Simulation summary

rVV10 gives tetragonal Rh12CoNi3 [P4/mmm] (remark: doubtful: it includes the strain energy of another functional's geometry) an E_f of 0.06 eV/atom. HSE06 gives a sheet of HMnCl3 [P-1] (2 layers) (remark: not the ground state) a highest spin magnetic moment among all atomic sites of 4.590 μB. r²SCAN predicts that the (010) monoclinic WSb2S surface [C2/m] (t_film = 4.8 Å) has an ionization energy of 4.35 eV. PBEsol predicts that monoclinic Hf2TiWNi2Si6 [Cm] has an electronic DOS in a window of about ±0.4 eV centered on the Fermi energy of 0.555 states/eV per atom and a mixing enthalpy with respect to Amm2 HfTiNiSi3 and Amm2 HfWNiSi3 of -9.120 meV atom⁻¹. LDA gives trigonal Mg2YAs2 [P-3m1] an electronic DOS in a window of about ±0.2 eV centered on the Fermi energy of 0.345 states/eV per atom. HSE06 predicts that Pt on the Pd site in monoclinic Sc3Pd2Zn7 [C2/m] (1 in every 6 substituted) has a ΔE_sub of -0.31 eV. PBEsol gives hexagonal YIr3AlB [P6_3/mmc] a bulk modulus of 217 GPa. r²SCAN predicts that a neutral Nb monovacancy in cubic NbIrCo4 [F-43m] (pure-element reservoirs, 24-atom supercell) has a ΔEf of 3.84 eV. HISS gives trigonal Cs3ClBr2 [P-3m1] a calculated minimum direct band gap of 6.051 eV. HSEsol gives B on the Se site (site 2 of 2) in orthorhombic Sc4Se3S [Cmmm] (1 in every 12 substituted) an electronic DOS in a window of about ±0.4 eV centered on the Fermi energy of 0.370 states/eV per atom. SCAN+rVV10 gives the (100) tetragonal MgY2Cu2 surface [P4/mbm] (t_film = 3.8 Å) (remark: doubtful) an electronic DOS in a window of about ±0.2 eV centered on the Fermi energy of 0.756 states/eV per atom. r²SCAN gives monoclinic Cd5HgTe6 [C2] an electron band mass of 0.07 mₑ. PBEsol predicts that Sn on the Ga site (next to 1 N) in trigonal Ga7AlN5As3 [P3m1] (1 in every 14 substituted) has a ΔE_sub of 1.96 eV. rVV10 predicts that tetragonal La8IrPt5 [I-4] (remark: doubtful: it includes the strain energy of another functional's geometry) has an E_f of -1.01 eV/atom. r²SCAN predicts that Li2TlCl3 [Immm] has a hole conductivity effective mass (directional harmonic mean) of 0.857 mₑ. HSE06 predicts that the (010) monoclinic YSeO3F surface [P2_1/m] (t_film = 14.0 Å) has a surface energy γ of 0.42 J/m2. LDA gives the (100) tetragonal Hf4RuRh3 surface [I4/mmm] (t_film = 11.3 Å) (remark: doubtful: it includes the strain energy of another functional's geometry) a surface energy γ of 2.18 J/m2. r2SCAN+SOC predicts that the (110) tetragonal TiTaIr2 surface [P4/mmm] (t_film = 4.1 Å) (remark: doubtful: it includes the strain energy of another functional's geometry) has a surface energy γ of 2.66 J/m2. MACE-MPA-0 (machine-learned potential) predicts that a neutral O vacancy (site 2 of 4) in Hf2TiSiO8 [Cmm2] (24-atom cell, from the pure elements) (remark: doubtful) has a ΔEf of 4.95 eV. r2SCAN+D3(BJ)-ATM gives trigonal Hf3ZrS7Te [P3m1] (remark: doubtful) an electronic DOS in a window of about ±0.4 eV centered on the Fermi energy of 0.162 states/eV per atom. PBEsol predicts that the (10-10) rhombohedral NaClF2 surface [R-3m] (t_film = 7.5 Å) has a surface energy γ of 0.30 J/m2. HSE06 predicts that the (11-20) trigonal Mg2Ag3In surface [P-3m1] (t_film = 9.4 Å) has a calculated VBM–CBM gap of 0.00 eV. HISS+SOC predicts that triclinic Ba2PN3 [P-1] has a calculated minimum direct band gap of 3.583 eV and a hole conductivity effective mass (directional harmonic mean) of 1.557 mₑ. PET-OMat-S+D3(BJ) (machine-learned potential) predicts that a neutral Se monovacancy (site 6 of 7) in trigonal Ga7AlTeSe7 [P3m1] (pure-element reservoirs, 48-atom supercell) has a ΔEf of 2.75 eV.